* AlGaN<sub>2</sub>(11-20) slab [P3m1], 6.3 Å thick film: HSE06@PBE electron affinity (EA) 3.19 eV
* LiGaO2 [I-42d], (110) surface, 6.3 Å film: r2SCAN electron affinity (EA) 3.26 eV
* Rb<sub>2</sub>MgFeH<sub>6</sub>(11-20) slab [P-3m1], 11.9 Å thick film: HSE12s electron affinity (EA) 1.58 eV
* Ba2N2At [C2/c], (010) surface, 8.8 Å film: r2SCAN electron affinity (EA) 1.79 eV
* thallium nitrite (TlNO<sub>2</sub>) [P3<sub>1</sub>21], (10-10) surface plane, 15.9 Å thick film: LDA (remark: doubtful: the cells may differ in a second way, such as a distortion that only some of them made, so their differences needn't come from the stated change) electron affinity (EA) 3.66 eV
* Mg2SeI2 [P-3m1], sheet, 2 layers: r2SCAN+D3(BJ) electron affinity (EA) 3.27 eV
* K<sub>2</sub>HgSnSe<sub>4</sub>(001) slab [I-42m], 10.4 Å thick film: LDA electron affinity (EA) 5.47 eV
* Sr<sub>2</sub>CN<sub>2</sub>F<sub>2</sub>(11-20) slab [P-3m1], 8.0 Å thick film: HSE06 electron affinity (EA) 0.98 eV